Simulation summary

4H-carborundum (#186), aluminum-vacancy pair (Al(Si)–Vac(C)), ground-state configuration in each charge state by r²SCAN (remark: not checked against measurements) -> Ω_rel for q = +1 with EF at the valence-band maximum 2.2 Å³, ΔV_rel (q = +1, EF = EC) 2.6 Å³, slope of defect formation energy vs. (001) biaxial tensile strain, charge state +1, Fermi level at VBM -106 meV/%, rate of change of formation energy with axial tensile strain, stress applied along [100] only, charge +1, electron chemical potential at the valence band maximum -42 meV/%
theta-tantalum mononitride (#187), phosphorus-vacancy pair (P(N)–Vac(N)), in the lowest-energy configuration along its migration path by GGA-PBEsol (remark: a rival form or path lies close; a doubtful electronic state; not checked against measurements) -> V_rel 10.1 Å³
rhombohedral LaAlO3 (R-3c), Sr on La's site, in its lowest form at each charge by HSEsol (remark: rough, as the host's stress is far from linear; not checked against measurements) -> Ω_rel for q = -1 with EF at the valence-band maximum 0.2 Å³, ΔV_rel (q = -1, EF = EC) 2.0 Å³, slope of defect formation energy vs. (001) biaxial tensile strain, charge state -1, Fermi level at VBM 11 meV/%, rate of change of formation energy with axial tensile strain, stress applied along [100] only, charge -1, electron chemical potential at the valence band maximum 2 meV/%
monoclinic hafnium dioxide (#14), indium-hydrogen pair (In(Hf)–H(i)), ground-state configuration in each charge state by DD-r2SCAN (remark: not checked against measurements) -> Ω_rel for q = +1 with EF at the valence-band maximum 4.1 Å³, ΔV_rel (q = +1, EF = EC) 5.3 Å³
alpha-quartz silicon dioxide, carbon-hafnium pair (C(O)–Hf(Si)), ground-state configuration in each charge state by DD-r2SCAN (remark: the pair may not be bound; not checked against measurements) -> defect relaxation volume for q = 0 31.9 Å³
theta-aluminium oxide, hafnium-silicon pair (Hf(Al)–Si(Al)), ground-state configuration in each charge state by DD-r2SCAN (remark: not checked against measurements) -> Ω_rel for q = -1 with EF at the valence-band maximum 13.5 Å³, ΔV_rel (q = -1, EF = EC) 6.2 Å³
cubic yttrium(III) oxide, gallium interstitial (Ga(i)), in the lowest-energy configuration along its migration path by HSE (remark: not checked against measurements) -> Ω_rel for q = +3 with EF at the valence-band maximum 16.9 Å³, ΔV_rel (q = +3, EF = EC) 30.8 Å³
diamond cubic Si (Fd-3m), S on Si's site next to S on Si's site, in its lowest form at each charge by HSE -> Ω_rel for q = +2 with EF at the valence-band maximum 1.1 Å³, ΔV_rel (q = +2, EF = EC) -4.6 Å³, slope of defect formation energy vs. (001) biaxial tensile strain, charge state +2, Fermi level at VBM -8 meV/%, strain sensitivity of the defect formation energy under [110] uniaxial tensile stress, signed minimum over orientations (q = +2, Fermi level at VBM) -73 meV/%, max. dE_f/dε over orientations (uniaxial stress ∥ [110], tensile ε > 0, q = +2, EF = E_VBM) 65 meV/%
wurtzite gallium(III) nitride, iron-sulfur pair (Fe(Ga)–S(N)), ground-state configuration in each charge state by DD-r2SCAN (remark: not checked against measurements) -> defect relaxation volume for q = 0 13.9 Å³, rate of change of formation energy with (001) in-plane biaxial tensile strain at charge 0 -300 meV/%, rate of change of the formation energy with uniaxial-stress tensile strain along [100], q = 0, lowest value over orientations -109 meV/%, strain sensitivity of the defect formation energy under [100] uniaxial tensile stress, signed maximum over orientations (q = 0) -97 meV/%
zinc-blende gallium(III) arsenide, carbon-sulfur pair (C(As)–S(As)), ground-state configuration in each charge state by r²SCAN -> defect relaxation volume for q = 0 -29.8 Å³, (dE_f/dε_∥)_min over orientations, (001) biaxial strain, tension positive, q = 0 147 meV/%, maximum dE_f/dε over defect orientations for biaxial tensile strain in the (001) plane, charge state 0 158 meV/%, rate of change of the formation energy with uniaxial-stress tensile strain along [110], q = 0, lowest value over orientations 64 meV/%, strain sensitivity of the defect formation energy under [110] uniaxial tensile stress, signed maximum over orientations (q = 0) 82 meV/%
Al3Ti (I4/mmm), interstitial H next to a vacancy of Ti, D022 structure by r²SCAN -> ΔV_rel, 256-site supercell -0.3 Å³, separation between the defect atom and its nearest Al neighbour 1.87 Å, offset of the H atom from the centre of the vacant lattice site 1.98 Å, Bader charge on the H point-defect atom -1.15 e
B1 magnesia, nickel atom occupying a magnesium lattice site (Ni(Mg)), ground-state configuration in each charge state by HSE (remark: not checked against measurements) -> defect relaxation volume for q = 0 -0.6 Å³
NiAl (Pm-3m), I migration by the interstitial mechanism, at rest I takes a site of Al and pushes that atom out, at the highest saddle for diffusion in three dimensions, I next to 8 Ni and 6 Al, host Al/Ni displaced off the lattice sites by r²SCAN (remark: rough, from a coarse k-mesh) -> V_rel 38.3 Å³
monoclinic ZrO2 (P21/c), Ti on Zr's site next to Y on Zr's site, in its lowest form at each charge by DD-r2SCAN (remark: not checked against measurements) -> Ω_rel for q = -1 with EF at the valence-band maximum 3.3 Å³, ΔV_rel (q = -1, EF = EC) 3.0 Å³, slope of defect formation energy vs. (001) biaxial tensile strain, charge state -1, Fermi level at VBM -7 meV/%, rate of change of formation energy with axial tensile strain, stress applied along [100] only, charge -1, electron chemical potential at the valence band maximum -52 meV/%
hexagonal lanthanum(III) oxide, aluminum-hafnium pair (Al(La)–Hf(La)), ground-state configuration in each charge state by HSE (remark: not checked against measurements) -> Ω_rel for q = +1 with EF at the valence-band maximum -8.6 Å³, ΔV_rel (q = +1, EF = EC) -7.8 Å³, slope of defect formation energy vs. (001) biaxial tensile strain, charge state +1, Fermi level at VBM 376 meV/%, strain sensitivity of the defect formation energy under [100] uniaxial tensile stress, signed minimum over orientations (q = +1, Fermi level at VBM) 57 meV/%, max. dE_f/dε over orientations (uniaxial stress ∥ [100], tensile ε > 0, q = +1, EF = E_VBM) 68 meV/%
CuAu-I ordered InGaAs2 (P-4m2), Au on Ga's site, an ordered alloy, in its lowest form at each charge by HSE (remark: the spin is unsure; not checked against measurements) -> defect relaxation volume for q = 0 2.3 Å³, rate of change of formation energy with (001) in-plane biaxial tensile strain at charge 0 -129 meV/%, formation-energy slope versus tensile strain under uniaxial stress along [100] of the tetragonal cell, q = 0 -63 meV/%
wurtzite aluminium nitride, calcium-hydrogen pair (Ca(Al)–H(i)), ground-state configuration in each charge state by r²SCAN (remark: the pair may not be bound; not checked against measurements) -> Ω_rel for q = -2 with EF at the valence-band maximum 16.4 Å³, ΔV_rel (q = -2, EF = EC) 2.9 Å³, slope of defect formation energy vs. (001) biaxial tensile strain, charge state -2, Fermi level at VBM -552 meV/%, strain sensitivity of the defect formation energy under [100] uniaxial tensile stress, signed minimum over orientations (q = -2, Fermi level at VBM) -208 meV/%, max. dE_f/dε over orientations (uniaxial stress ∥ [100], tensile ε > 0, q = -2, EF = E_VBM) -191 meV/%
c-boron nitride, oxygen-sulfur pair (O(N)–S(N)), ground-state configuration in each charge state by DD-r2SCAN (remark: the pair may not be bound; not checked against measurements) -> Ω_rel for q = +2 with EF at the valence-band maximum 10.1 Å³, ΔV_rel (q = +2, EF = EC) 11.3 Å³, (dE_f/dε_∥)_min over orientations, (001) biaxial strain, tension positive, q = +2, EF = E_VBM -409 meV/%, maximum dE_f/dε over defect orientations for biaxial tensile strain in the (001) plane, q = +2, EF at the VBM -399 meV/%, strain sensitivity of the defect formation energy under [110] uniaxial tensile stress, signed minimum over orientations (q = +2, Fermi level at VBM) -215 meV/%, max. dE_f/dε over orientations (uniaxial stress ∥ [110], tensile ε > 0, q = +2, EF = E_VBM) -188 meV/%
HfZrO4 (Pc), Y on Hf's site next to interstitial H, an ordered alloy, in its lowest form at each charge by DD-r2SCAN (remark: not checked against measurements) -> Ω_rel for q = -2 with EF at the valence-band maximum 9.8 Å³, ΔV_rel (q = -2, EF = EC) 5.5 Å³, slope of defect formation energy vs. (001) biaxial tensile strain, charge state -2, Fermi level at VBM -97 meV/%, rate of change of formation energy with axial tensile strain, stress applied along [100] only, charge -2, electron chemical potential at the valence band maximum 24 meV/%
monoclinic gallia, lithium-tin pair (Li(Ga)–Sn(Ga)), ground-state configuration in each charge state by r²SCAN (remark: not checked against measurements) -> Ω_rel for q = -1 with EF at the valence-band maximum 8.4 Å³, ΔV_rel (q = -1, EF = EC) 1.2 Å³, slope of defect formation energy vs. (001) biaxial tensile strain, charge state -1, Fermi level at VBM -122 meV/%, rate of change of formation energy with axial tensile strain, stress applied along [100] only, charge -1, electron chemical potential at the valence band maximum -30 meV/%
AlAu (#11), N at a vacancy of Au near Au on Al's site, replacing one 2e Al atom whose nearest neighbor is Au at 2.61 Å, cell with β = 92° by r²SCAN (remark: may depend on the cell's size) -> ΔV_rel, 240-site supercell 0.5 Å³, separation between the defect atom and its nearest Al neighbour 1.85 Å, Bader charge on the N point-defect atom -2.55 e
wurtzite beryllia, cadmium-vacancy pair (Cd(Be)–Vac(Be)), in the lowest-energy configuration along its migration path by r²SCAN (remark: a rival form or path lies close; not checked against measurements) -> Ω_rel for q = -2 with EF at the valence-band maximum 19.8 Å³, ΔV_rel (q = -2, EF = EC) 4.0 Å³
bixbyite In2O3 (Ia-3), Al on In's site next to W on In's site, in its lowest form at each charge by DD-r2SCAN (remark: not checked against measurements) -> Ω_rel for q = +3 with EF at the valence-band maximum -10.0 Å³, ΔV_rel (q = +3, EF = EC) 7.1 Å³, (dE_f/dε_∥)_min over orientations, (001) biaxial strain, tension positive, q = +3, EF = E_VBM 98 meV/%, maximum dE_f/dε over defect orientations for biaxial tensile strain in the (001) plane, q = +3, EF at the VBM 124 meV/%, strain sensitivity of the defect formation energy under [110] uniaxial tensile stress, signed minimum over orientations (q = +3, Fermi level at VBM) 29 meV/%, max. dE_f/dε over orientations (uniaxial stress ∥ [110], tensile ε > 0, q = +3, EF = E_VBM) 47 meV/%
ZB indium(III) phosphide, tantalum atom occupying an indium lattice site (Ta(In)), ground-state configuration in each charge state by DD-r2SCAN -> Ω_rel for q = +2 with EF at the valence-band maximum 0.6 Å³, ΔV_rel (q = +2, EF = EC) 28.7 Å³, slope of defect formation energy vs. (001) biaxial tensile strain, charge state +2, Fermi level at VBM -3 meV/%, rate of change of formation energy with axial tensile strain, stress applied along [110] only, charge +2, electron chemical potential at the valence band maximum -1 meV/%
HfSiO4 (I41/amd), Ti on Hf's site next to a vacancy of Si, in its lowest form at each charge by HSE (remark: not checked against measurements) -> Ω_rel for q = -1 with EF at the valence-band maximum 2.9 Å³, ΔV_rel (q = -1, EF = EC) -1.0 Å³
iridium monosilicide (#62), He bound to the Si vacancy, 6 Ir and 2 Si around the helium atom by r²SCAN (remark: rough, from a coarse k-mesh) -> V_rel 0.1 Å³
rutile stannic oxide, gold interstitial (Au(i)), in the lowest-energy configuration along its migration path by GGA-PBEsol (remark: not checked against measurements) -> Ω_rel for q = +3 with EF at the valence-band maximum 17.1 Å³, ΔV_rel (q = +3, EF = EC) 42.8 Å³
niobium metal (#229), substitutional lithium dopant (Li(Nb)) by RPBE (remark: the same calculation in PBEsol missed its lab check) -> V_rel -2.5 Å³, slope of the defect formation energy versus biaxial strain in the (110) plane (tensile positive) 13 meV/%, strain coefficient of the formation energy for uniaxial stress along [100], tension positive 7 meV/%
zinc telluride (#216), fluorine interstitial (F(i)), in the lowest-energy configuration along its migration path by r²SCAN (remark: not checked against measurements) -> Ω_rel for q = -1 with EF at the valence-band maximum 3.5 Å³, ΔV_rel (q = -1, EF = EC) -12.6 Å³
zinc-blende gallium(III) phosphide, nitrogen-vacancy pair (N(P)–Vac(Ga)), ground-state configuration in each charge state by r²SCAN (remark: not checked against measurements) -> Ω_rel for q = -2 with EF at the valence-band maximum -24.2 Å³, ΔV_rel (q = -2, EF = EC) -18.1 Å³, (dE_f/dε_∥)_min over orientations, (001) biaxial strain, tension positive, q = -2, EF = E_VBM 123 meV/%, maximum dE_f/dε over defect orientations for biaxial tensile strain in the (001) plane, q = -2, EF at the VBM 167 meV/%, strain sensitivity of the defect formation energy under [110] uniaxial tensile stress, signed minimum over orientations (q = -2, Fermi level at VBM) 35 meV/%, max. dE_f/dε over orientations (uniaxial stress ∥ [110], tensile ε > 0, q = -2, EF = E_VBM) 129 meV/%
alpha-quartz germanium oxide, nitrogen-yttrium pair (N(O)–Y(Ge)), ground-state configuration in each charge state by DD-r2SCAN (remark: the pair may not be bound; not checked against measurements) -> Ω_rel for q = -1 with EF at the valence-band maximum 24.5 Å³, ΔV_rel (q = -1, EF = EC) 16.9 Å³
cobalt disilicide (#225), oxygen interstitial migration, at the energy maximum along the 3D migration pathway, 2 Si and 1 Co around O, host Co pushed off regular sites by r²SCAN (remark: rough, from a coarse k-mesh) -> V_rel 13.3 Å³